First-principles data

r²SCAN+rVV10 gives C16H13N3 (P-1) a band gap pressure coefficient of -65.8 meV/GPa, a calculated V(dE_g/dV) of 0.80 eV, a calculated logarithmic volume derivative of the minimum direct bandgap of 0.73 eV and a K of 12.1 GPa.
r²SCAN+rVV10 predicts that C$_{2}$H$_{6}$ClN$_{5}$ (P2$_{1}$2$_{1}$2$_{1}$) has a density of states effective mass for electrons of 13 m_e, a 300 K effective density of conduction-band states N$_{C}$ of 1.2e+21 per cm³, an energy distance from the lowest conduction band to the next of 0.00 eV, a hole effective mass of 6.7 m_e, a valence-band density-of-states effective mass of 7.0 m_e and an effective valence band density of states (300 K) of 4.6e+20 per cm³.
DFT (r2SCAN) gives YNi$_{5}$Ge$_{2}$ (Immm) an ε″ (interband, 0.5 eV) of 80, an ε″ (interband, 0.75 eV) of 57, an ε″ (interband, 1 eV) of 46, an ε″ (interband, 1.25 eV) of 38, an ε″ (interband, 1.5 eV) of 30 and an ε″ (interband, 2 eV) of 15.
DFT (r2SCAN) gives K$_{2}$SrCaF$_{6}$ (P2$_{1}$/c) an average electron effective mass of 0.57 m_e.
DFT (r2SCAN) gives TiCoIrPt (Pmmm) a ⟨q$_{Bader}$⟩(Ti) of 1.61 e, a ⟨q$_{Bader}$⟩(Co) of 0.25 e, a ⟨q$_{Bader}$⟩(Ir) of -0.87 e and a ⟨q$_{Bader}$⟩(Pt) of -0.99 e.
DFT (r2SCAN) gives LiSc2Cl6 (R3) a net spin moment of 0.11 μB per atom.
DFT (r2SCAN) predicts that cubic RbLi3Pa4O12 (Im-3) has a calculated smallest valence-to-conduction band separation at the same k-point of 3.53 eV and a calculated band gap with SOC of 2.97 eV.
r²SCAN with spin–orbit coupling gives columbite-type MgV2O6 (Pbcn) a spin-orbit-induced spin splitting in the valence band of 0.00 meV, a linear-in-k valence-band spin-splitting parameter of 0.00 eV Å, a conduction-band spin splitting Δ$_{c}$ of 0.00 meV and a conduction-band spin-splitting constant α of 0.00 eV Å.
DFT (r2SCAN) gives Rb2IrF6 (P-3m1) a G of 13.5 GPa, an elastic modulus of 35.2 GPa, a Poisson's ratio of 0.30, a mass density of 5.42 g/cc, a K of 29.5 GPa and a universal anisotropy index A^U of 0.15.
DFT (r2SCAN) gives Cu$_{8}$In$_{3}$Sn (P3m1) a nearest-neighbour spacing d(Cu–Cu) of 2.49 Å, a Cu–In nearest-neighbor distance of 2.87 Å and a Cu–Sn nearest-neighbor distance of 2.92 Å.
r²SCAN+rVV10 gives RePO$_{3}$Cl$_{6}$ (P2$_{1}$/c) a distance to the convex hull of 24 meV atom⁻¹, a cohesion energy of 3.77 eV/atom, a mass density of 3.21 g/cc and a heat of formation with spin-orbit effects included of -1.225 eV/atom.
DFT (r2SCAN) gives Sr5V3O12(O2) (P63/m) a magnetic polarization J of 0.036 T.
r²SCAN+U gives V2O3F (C2) an average Bader volume of V of 7.4 Å³, an average Bader volume of O of 12.1 Å³ and an average Bader volume of F of 11.6 Å³.
DFT (r2SCAN) gives LiYMo2O8 (P-1) a second-order elastic constant C$_{11}$ of 114 GPa, a second-order elastic constant C$_{12}$ of 30.4 GPa, a second-order elastic constant C$_{13}$ of 27.3 GPa, a second-order elastic constant C$_{22}$ of 110 GPa, a second-order elastic constant C$_{23}$ of 31.2 GPa and a second-order elastic constant C$_{33}$ of 89.8 GPa.
DFT (r2SCAN) gives La$_{8}$CoPd$_{2}$ (C2/m) a lanthanum 5d density of states at the Fermi energy per eV per lanthanum atom of 0.86, a lanthanum 4f density of states at the Fermi energy per eV per lanthanum atom of 0.088, a cobalt 3d density of states at the Fermi energy per eV per cobalt atom of 0.22 and a palladium 4d density of states at the Fermi energy per eV per palladium atom of 0.088.
DFT (r2SCAN) predicts that Hf2Zr3Fe2 (C2/m) has a volume per atom of 19.4 A^3/atom.
r²SCAN shifted to the HSE06 gap gives K$_{5}$(PO$_{4}$)F$_{2}$ (Amm2) a direct-transition absorption onset at α = 1 × 10⁴ cm⁻¹ of 6.71 eV, a calculated E$_{onset}$ − E$_{g}$ of 1.34 eV, a direct-transition absorption onset at α = 10 × 10⁴ cm⁻¹ of 8.13 eV, a direct contribution to the absorption coefficient at 589 nm of 0.00 per μm and a η$_{max}$ of an ideal 0.5 μm thick solar cell (direct transitions only) of 0.0 %.
DFT (r2SCAN) predicts that Cu$_{2}$MgRh$_{4}$S$_{8}$ (R$\bar{3}$m) has a G of 51.8 GPa, an elastic modulus of 135 GPa, a Poisson's ratio of 0.30, a mass density of 5.49 g/cc, a K of 114 GPa and a universal anisotropy index A^U of 0.18.
DFT (r2SCAN) predicts that YbAgSi (P$\bar{6}$2m) has a net spin moment of 0.15 μB per atom.
DFT (r2SCAN) predicts that KEu$_{4}$F$_{10}$ (I4/m) has a n(F 2p) per atom summed over filled states of 5.6 and a centre of gravity of the occupied F 2p states with respect to the Fermi energy of -6.72 eV.
r²SCAN+U gives FeP$_{2}$O$_{7}$ (P2$_{1}$/m) a Fe magnetic moment of 4.09 μ_B.
r²SCAN+rVV10 predicts that La$_{2}$GeI$_{2}$ (P$\bar{3}$m1) has a ⟨q$_{Bader}$⟩(La) of 1.64 e, a ⟨q$_{Bader}$⟩(Ge) of -1.91 e and a ⟨q$_{Bader}$⟩(I) of -0.69 e.
r²SCAN+rVV10 predicts that C$_{26}$H$_{36}$NiO$_{4}$P$_{2}$ (P$\bar{1}$) has a H–C nearest-neighbor distance of 1.08 Å, a C–O nearest-neighbor distance of 1.26 Å, a nearest-neighbour spacing d(C–C) of 1.39 Å, a C–P nearest-neighbor distance of 1.81 Å and a Ni–O nearest-neighbor distance of 2.02 Å.
r²SCAN+rVV10 predicts that MgScInCl$_{6}$ (P$\bar{3}$1c) has an average electron effective mass of 4.60 m_e.
r²SCAN+rVV10 gives La$_{6}$CrGe$_{2}$Se$_{14}$ (P1) an effective hole mass 7° away from the [1$\bar{1}$$\bar{1}$] direction of 4.4 m_e, an effective hole mass 15° away from the [110] direction of 7.9 m_e and an effective hole mass 16° away from the [101] direction of 13 m_e.
DFT (r2SCAN) gives Na$_{2}$ZnSiO$_{4}$ (Pc) a density of states effective mass for electrons of 0.44 m_e, a 300 K effective density of conduction-band states N$_{C}$ of 7.2e+18 per cm³, an energy distance from the lowest conduction band to the next of 3.17 eV, a hole effective mass of 5.2 m_e, a valence-band density-of-states effective mass of 9.9 m_e and an effective valence band density of states (300 K) of 7.8e+20 per cm³.
DFT (r2SCAN) gives Ca$_{2}$Pd$_{3}$AuIn$_{2}$ (P3m1) a bulk modulus B$_{0}$ of 78 GPa.
DFT (r2SCAN) gives Mn$_{2}$Ni$_{9}$Zn (P4/mmm) a nearest-neighbour spacing d(Ni–Ni) of 2.49 Å, a Ni–Zn nearest-neighbor distance of 2.49 Å and a Mn–Ni nearest-neighbor distance of 2.50 Å.
DFT (r2SCAN) gives Yb$_{2}$Os$_{2}$O$_{7}$ (Imma) a net spin moment of 0.18 μB per atom.
Measurements on K2SnCl6 (Fm-3m) find a density of 2.71 g/cm³ (cubic) and a bulk modulus of 14.3 GPa. r²SCAN+rVV10 gives cubic K2SnCl6 (Fm-3m) a G of 10.3 GPa, an elastic modulus of 26.3 GPa, a Poisson's ratio of 0.28, a mass density of 2.82 g/cc, a K of 19.8 GPa and a universal anisotropy index A^U of 0.58.
r²SCAN with spin–orbit coupling gives SrBiPaO$_{2}$ (I4mm) a band gap E$_{g}$ including spin-orbit coupling (r2SCAN) of 0.00 eV.
DFT (r2SCAN) predicts that In5Ga5Bi (P-6m2) has an ε″ (interband, 3 eV) of 10 and an ε″ (interband, 5 eV) of 1.9.